monoclinic NaFeS₂ (#8) / HSE06 / computed smallest valence-to-conduction band separation at the same k-point 2.02 eV
rhombohedral GdSc₃(BO₃)₄ (#155) / r²SCAN / ρ 4.03 g/cm³ / E_compound − E_competing phases 8 meV per atom / cohesion energy 7.02 eV/atom